Calculated properties

crystal, space group, functional, remark, result
PaCoSi3H, I4mm, DFT-r2SCAN, -, magnetic moment per atom 0.00 Bohr magnetons per atom
"SnS with Na impurities at 10^18.25 cm⁻³, grown at 300 °C under conditions corresponding to 1 on a scale from anion-poor (0) to anion-rich (1)", -, VASP (PBEsol with hybrid band edges), "in holes, at the solubility limit", log₁₀ of the upper limit on doping in cm⁻³ 19.70